CaScNpO6 [P-31c] | r2SCAN | hole mass (in the ab plane): 3.9 m_e | hole mass (along c): 3.1 m_e
ordered LiZr0.5Ti0.5RhSn [P-4m2, #115] | r2SCAN | hole mass (in the ab plane): 0.88 m_e | hole mass (along c): 1.8 m_e
HgTeI [C2/m, #12] | r2SCAN+rVV10 | hole mass (along b): 0.18 m_e | hole mass (at 8° from [101]): 0.95 m_e | hole mass (at 20° from [10−1]): 6.1 m_e
C6H4Br2S3 [P2_1/c, #14] | r2SCAN+rVV10 | hole mass (at 16° from the normal to the ab plane): 2.0 m_e | hole mass (along b): 2.2 m_e | hole mass (at 16° from a): 16 m_e
Cs3HoEr2S6 [C2/m, #12] | r2SCAN+rVV10 | hole mass (along a): 0.68 m_e | hole mass (along b): 0.68 m_e | hole mass (normal to the ab plane): 5.0 m_e
K2CdZr(C2O4)4·8H2O [I-4, #82] | r2SCAN+rVV10 | hole mass (in the ab plane): 3.6 m_e | hole mass (along c): 13 m_e
Cs2CeCo2O6 [R-3m] | r2SCAN+U | hole mass (in the ab plane): 7.3 m_e
NiAl2S4 [Imma, #74] | r2SCAN | hole mass (along b): 0.31 m_e | hole mass (along c): 1.2 m_e | hole mass (along a): 13 m_e